DFT results

crystal & space group & system & method & calculated band-gap energy [eV] \\
\hline
CaZn2Al2 & I4/mmm & (100) surface, slab thickness = 4.1 Å & HISS & 0.00 \\
MgCd3Zn2S6 & P31m & (10-10) surface, slab thickness = 6.0 Å & HSE06 & 3.47 \\